First-principles data

SOGGA gives rhombohedral Cu3NiCo (11-20) (space group R3m, rhombohedral) (5.0 Å thick layer) a work function Φ of 4.45 eV.
r2SCAN predicts that orthorhombic SnAl2Sr3Ge (100) (space group Imm2, orthorhombic) (10.8 Å thick layer) has a work function Φ of 3.50 eV.
HSE06 gives a (100) film of BaZn2Sb2 (about 13 Å thick (on the ordered crystal's own axes), with Cu for the outermost Zn) a work function Φ of 3.83 eV.
r²SCAN+SOC predicts that rhombohedral Pd6La2P (0001) (space group R-3m, rhombohedral) (5.7 Å thick layer) has a work function Φ of 4.30 eV.
PBEsol predicts that tetragonal Sn2Pd4Ca (101) (space group I4/mcm, tetragonal) (14.5 Å thick layer) has a work function Φ of 4.17 eV.
vdW-DF3-opt2 predicts that a (110)-oriented film of Au2PtLa8 (thickness t ≈ 10 Å (ordered-cell indices)) has a work function Φ of 3.07 eV.
HSE06 predicts that monoclinic W5V4 (001) (space group C2/m, monoclinic) (19.5 Å thick layer) has a work function Φ of 3.47 eV.
vdW-DF2 predicts that tetragonal ZnSrBa2 (110) (space group P4mm, tetragonal) (11.4 Å thick layer) has a work function Φ of 2.81 eV.